Simulation summary

Q: What does EAM (force field) give for PtAg3 intermetallic (Pm-3m, cubic) (at 2 GPa)?
A: The volume is 16 Å³/atom.

Task: estimate the PBE0 result for LiAg2NbSe2S2 (P2, monoclinic).
Answer: volume 29 Å³/atom

Q: What does PET-OMat-S+D3(BJ) (machine-learned potential) give for the silver lead phosphide AgPbP (R3m, rhombohedral)?
A: The lowest Γ-point phonon frequency excluding acoustic modes (imaginary reported as negative) is 38.54 cm-1.

Q: What does hybrid DFT (HSE06) give for Zr2GeC (R-3m) (remark: doubtful: it includes the strain energy of another functional's geometry)?
A: The ΔHf is -0.9 eV atom⁻¹.

Task: estimate the r2SCAN+D3(BJ)-ATM result for Sr2AuO2Br (R-3m) (remark: without LO-TO splitting).
Answer: maximum zone-center phonon frequency (no LO-TO splitting) 599 cm-1

Q: What does DFT (PBEsol) give for AgCuGa4 (P4/mmm)?
A: The ΔHf is -0.1 eV atom⁻¹.

Task: estimate the DFT (r2SCAN) result for ZrCuAg intermetallic (P4/nmm, tetragonal).
Answer: calculated VBM–CBM gap 0.0 eV

Q: What does DFT (r2SCAN) give for Cs2SrPb2Se4 (C2/m) (-1% biaxial strain in the (001) plane)?
A: The volume is 37 Å³/atom.

Task: estimate the PET-OMAD-S (machine-learned potential) result for TiRuZnSn intermetallic (I-4m2, tetragonal).
Answer: C44 33.60 GPa, Poisson's ratio (Voigt–Reuss–Hill average) 0.410, longitudinal sound velocity vl (polycrystalline) 4.656 km/s, isotropic aggregate VS 1.819 km/s and θD^el 245.8 K

Task: estimate the DFT (r2SCAN) result for NdSeF (Cmme, orthorhombic) (on the lattice of NdTeF).
Answer: maximum local spin moment 2.759 Bohr magnetons

Q: What does PET-MAD-S 1.6+D3(BJ) (machine-learned potential) give for ordered Zn0.5Cd0.5At2 (P2/m, monoclinic)?
A: The volume is 35 Å³/atom.

Task: estimate the DFT (PBEsol) result for Cu2In intermetallic (Fd-3m, cubic) (remark: without LO-TO splitting).
Answer: maximum zone-center phonon frequency (no LO-TO splitting) 301 cm-1

Q: What does HSE12s give for ordered Pd4Te0.5S0.5 (P-4, tetragonal) (-0.8% biaxial strain in the (001) plane)?
A: The mean density of states in a window of roughly ±0.2 eV centred on EF is 0.336 states/eV per atom, the total energy per atom referenced to zero strain is 0.981 meV per atom and the avg. in-plane stress (+ = tension) is -1.244 GPa.

Task: estimate the PET-MAD-S 1.6 (machine-learned potential) result for the niobium phosphide NbP4 (C2/c, monoclinic).
Answer: shear modulus (VRH average) 75.70 GPa, modulus of elasticity (Hill average) 188.2 GPa, Poisson's ratio (Voigt–Reuss–Hill average) 0.243, longitudinal sound velocity vl (polycrystalline) 7.357 km/s, isotropic aggregate VS 4.285 km/s and θD^el 545.5 K

Q: What does HSEsol give for Sr2RuGa intermetallic (R3m, rhombohedral) (at 3 GPa)?
A: The volume is 29 Å³/atom.

Task: estimate the SevenNet-0 (machine-learned potential) result for the calcium lead oxide Ca2Pb3O8 (C2/m, monoclinic) (remark: without LO-TO splitting).
Answer: maximum zone-center phonon frequency (no LO-TO splitting) 512 cm-1